Crystal, Symmetry, System, Method, Remark, DOS near EF (about ±0.4 eV) [states/eV per atom]
Ge4PdPt3, "Pm, No. 6", -, AM05, -, 0.270
C2HfN2Zr3, "Cmmm, No. 65", "SL with (m, n) = (1, 1)", rSCAN, -, 0.239
CNTa2, "Pmm2, No. 25", -, r2SCAN+SOC, -, 0.507
NbCr2RuCN, Pm, 2 + 2 superlattice, DFT (PBE), "doubtful: a missing or small moment may come from starting with too little spin, or none", 0.689